Computed values

Within r2SCAN+rVV10, C$_2$H$_{18}$F$_6$N$_8$O$_2$Si [P-1] is found to have a CBM effective mass of 0.82 m₀.
NiPdPt$_6$ [P4/mmm] was studied in r2SCAN, where its crystal density equals 18.8 g/cm^3.
Within r2SCAN, V$_2$FeRh [P4/mmm] is found to have a site-projected magnetic moment of V of 1.35 μB and a site-projected magnetic moment of Fe of -2.40 μB.
Zr$_8$C$_4$N$_3$ [C2/m] was studied in r2SCAN, where its average Bader charge of Zr equals 1.80 e, its average Bader charge of C equals -2.15 e and its average Bader charge of N equals -1.93 e.
Within r2SCAN, Ag$_3$P$_2$O$_7$ [Imma] is found to have a per-atom electron population of the occupied Ag(4d) states of 9.7, a centre of gravity of the occupied Ag 4d states with respect to the top of the valence band of -2.36 eV, a per-atom electron population of the occupied P(3p) states of 1.1, a centre of gravity of the occupied P 3p states with respect to the top of the valence band of -6.52 eV, a per-atom electron population of the occupied O(2p) states of 5.0 and a centre of gravity of the occupied O 2p states with respect to the top of the valence band of -4.35 eV.
Mg$_2$PuIrO$_8$ [Cmmm] was studied in r2SCAN, where its net magnetic moment μ equals 0.00 μB/atom.
Within r2SCAN, Li2Sr4Al2Ta2ON8 [P21/c] is found to have a per-atom electron population of the occupied N(2p) states of 4.5 and a centre of gravity of the occupied N 2p states with respect to the top of the valence band of -2.03 eV.
Within r2SCAN+U+rVV10, ordered Rb$_{0.5}$K$_{0.5}$MnBr$_3$ [C2/c] is found to have a critical temperature for antiferromagnetic order of 7.9 K, a T$_{MFA}$ of 42 K, a Weiss temperature of -44 K, an energy span of the magnon dispersion of 4.3 meV, a fastest spin-wave speed of 2.6 km s⁻¹ and a minimum magnon velocity v$_{min}$ of 0.29 km s⁻¹.
Ti6C2ON3 [C2/m] was studied in r2SCAN, where its interband contribution to ε$_2$ at 3 eV equals 5.4 and its interband contribution to ε$_2$ at 5 eV equals 9.5.
Ca2ZnAl [Fm-3m] was studied in r2SCAN, where its modulus of rigidity equals 23.7 GPa, its Young modulus equals 59.0 GPa, its lateral contraction ratio ν equals 0.24, its crystal density equals 2.84 g/cm^3, its B equals 38.2 GPa and its universal anisotropic index equals 3.3.
C$_{12}$H$_{32}$Br$_2$CuO$_{10}$ [P-1] was studied in r2SCAN+rVV10, where its average Bader charge of Cu equals 1.01 e, its average Bader charge of H equals 0.19 e, its average Bader charge of C equals 0.49 e, its average Bader charge of O equals -1.18 e and its average Bader charge of Br equals -0.59 e.
Within r2SCAN+rVV10, Ga$_2$HfCl$_6$ [P-31m] is found to have a nearest-neighbour Hf–Cl distance of 2.46 Å and a nearest-neighbour Ga–Cl distance of 2.95 Å.